DFT results

Calculations on [Al(C10H12N2O8)]⁻ dissolved in water (distorted octahedral, singlet, ligand bound by 2 amine N and 4 carboxyl O; ligand, in any protonation state: ethylenediaminetetraacetate) with ωB97M-V/SMD//B3LYP-D4 with no outer waters yield an intrinsic atomic orbital (IAO) charge of the Al atom of 1.37 e and an intrinsic atomic orbital charge on the ethylenediaminetetraacetate ligand of -2.37 e.

Calculations on aqueous [Al(HO2)(H2O)5]²⁺ (octahedral, singlet, ligand bound by 1 O, protonated at O; ligand, in any protonation state: peroxide) with ωB97M-V/SMD//B3LYP-D4 with no outer waters yield an intrinsic atomic orbital (IAO) charge of the Al atom of 1.54 e, an IAO fragment charge of the HO2 ligand of -0.59 e, an average H2O ligand charge (IAO) of 0.21 e and a net atomic charge of the most positive H from IAO population analysis of 0.458 e.

With ωB97M-V/SMD//B3LYP-D4 with no outer waters, we obtain for aqueous [AlF2(OH)(H2O)3] (octahedral, singlet) an intrinsic atomic orbital (IAO) charge of the Al atom of 1.51 e, an average IAO charge per F ligand of -0.70 e, a net charge of the coordinated OH group in the intrinsic atomic orbital basis of -0.65 e, an average H2O ligand charge (IAO) of 0.18 e and a net atomic charge of the most positive H from IAO population analysis of 0.440 e.